O6Sn5Zn (Pm, No. 6) by r2SCAN+D3(BJ) -> V/N 17.2 Å³/atom
Cl2Mg (Cmcm, No. 63) by PBE+D3(BJ) -> computed band-gap energy 3.59 eV; vs measured: Cl2Mg (R-3m): band gap 9.2 eV
AlB2In3N6 (P31m, No. 157) by PET-OMat-S (machine-learned potential) -> minimum optical phonon frequency ω_min at the Γ point (imaginary modes negative) -167.2 1/cm
O4OsSrZn (I4mm, No. 107) by DFT (PBEsol) -> V/N 12.8 Å³/atom
O7Sc3Ta (C2221, No. 20), -2% biaxial strain parallel to (001) by MACE-MPA-0 (machine-learned potential) -> strain-induced change in total energy 7.968 meV/atom, avg. in-plane stress (+ = tension) -5.432 GPa
Hf2O9Sr3Zr (P4/mmm, No. 123), +3% biaxial strain parallel to (001) by DFT (PBEsol) -> V/N 14.5 Å³/atom
Cu2Ni4P5Sr2 (I4/mmm, No. 139) by DFT (PBE) -> computed gap between occupied and unoccupied bands at the sampled k-points (may overestimate the band gap, reported as 0 below 0.1 eV) 0.00 eV
Al2SSe (R3m, No. 160) by DFT-LDA -> computed direct band gap 2.119 eV
GeSr3Te (P3m1, No. 156) by DFT (PBEsol) -> CBM effective mass 0.23 m_0
GeMg2O6Sn (R3, No. 146) by MACE-MPA-0 (machine-learned potential) -> elastic stiffness coefficient c44 97.08 GPa, νH 0.265, isotropic aggregate VP 7.615 km s⁻¹, polycrystalline shear wave velocity 4.305 km s⁻¹, θD from the mean sound velocity 647.1 K
Al4CdMgO8 (F-43m, No. 216) by DFT (PBE) -> unit-cell parameter a 8.333 Å, calculated density 4.277 g/cm³, mean nearest-neighbor separation 1.960 Å, min. Cd–1NN distance 2.095 Å, maximum first-shell bond length around cadmium 2.095 Å
AlCu2GaO4 (P2/m, No. 10), at p = 5 GPa by MACE-MPA-0+D3(BJ) (machine-learned potential) -> V/N 10.3 Å³/atom
Ge2MgN4Pb (Cm, No. 8) by DFT-LDA -> computed band-gap energy 0.99 eV
anatase (O2Ti), under uniaxial strain of -1% in the [110] direction by DFT (PBE) -> strain-induced change in total energy 0.647 meV/atom, applied uniaxial stress (σ > 0 for tension) -1.602 GPa
ZrSnS2Se2 (P2/m), -1.5% biaxial strain in the (100) plane by PBE+D3(BJ) -> maximum first-shell bond length around selenium 2.736 Å, out-of-plane strain ε⊥ for the (100) orientation 1.538 %
Si2CGe (P3m1), at 16 GPa by DFT (PBEsol) -> V/N 12.8 Å³/atom